Calculated properties

## initially bare Si0.5Ge0.5(100), with buckled dimers (p(2×2)), after adsorbing 1.6 H per nm², reaction 1/2 H2(g) → H(surface), 1.23 nm² cell
HSE06//r²SCAN+rVV10 results
remark: r2SCAN+rVV10 missed its lab check on metals; one random arrangement of the alloy
average reaction energy from zero to this coverage: -0.79 eV

## F-terminated Si(111) (one F per top Si atom) with 10.4 F per nm² additionally adsorbed, reaction F(g) → F(surface), 1.15 nm² cell
rev-vdW-DF2//r²SCAN+rVV10 results
remark: r2SCAN+rVV10 missed its lab check on metals; a rebuilt layer, which a real surface needn't reach
average reaction energy from zero to this coverage: -5.01 eV

## hydroxylated α-Al2O3(1-102), with 4.1 terminal OH and 4.1 bridging OH per nm², after adsorbing 4.9 HF per nm², reaction HF(g) → HF(surface, split or whole), 1.22 nm² cell
HSE06//r²SCAN+rVV10 results
remark: not checked against measurements; the starting surface has a lower form
average reaction energy from zero to this coverage: -1.93 eV
coverage-averaged reaction energy, 3.3 nm⁻² → this coverage: -1.46 eV

## diamond(111), with one H on each top C atom, after replacing 13.7 H per nm² by Cl, reaction H(surface) + 1/2 Cl2(g) → Cl(surface) + 1/2 H2(g), 0.88 nm² cell
rev-vdW-DF2//r²SCAN+rVV10 results
remark: r2SCAN+rVV10 missed its lab check on metals; this coverage is unstable against its neighbours, or a lower structure was missed
average reaction energy from zero to this coverage: 1.17 eV

## rearranged form of fluorinated β-Ga2O3(010), with terminal F and bridging F, after replacing 0.7 O per nm² by 2 F each, reaction O(surface) + 2 HF(g) → 2 F(surface) + H2O(g), 1.37 nm² cell
rev-vdW-DF2//r²SCAN+rVV10 results
remark: not checked against measurements; a rebuilt layer, which a real surface needn't reach
average reaction energy from zero to this coverage: -0.69 eV

## Pd(111) slab, initially bare, with Br surface coverage of 3.8 atoms per square nanometre, reaction 1/2 Br2(g) → Br(surface), 0.79 nm² cell
rev-vdW-DF2//r²SCAN+rVV10 results
remark: r2SCAN+rVV10 missed its lab check; its electronic state is in doubt; r2SCAN+rVV10's magnetism here may be an artefact
average reaction energy from zero to this coverage: -1.84 eV
coverage-averaged reaction energy, 1.3 nm⁻² → this coverage: -1.82 eV

## mixed H/F-terminated Ge(100)-(2×1), made from the one-H-per-dimer-atom surface by replacing 4.7 H per nm² with F, reaction H(surface) + HF(g) → F(surface) + H2(g), 1.28 nm² cell
(RPA+rSE)@PBEsol//r²SCAN+rVV10 results
remark: r2SCAN+rVV10 missed its lab check on metals
average reaction energy from zero to this coverage: -0.52 eV

## initially bare CoSi2(111), ending in a Si-Co-Si trilayer, after adsorbing 8.2 I per nm², reaction 1/2 I2(g) → I(surface), 1.10 nm² cell
RPBE//r²SCAN+rVV10 results
remark: not checked against measurements
average reaction energy from zero to this coverage: -0.56 eV
coverage-averaged reaction energy, 3.6 nm⁻² → this coverage: -0.23 eV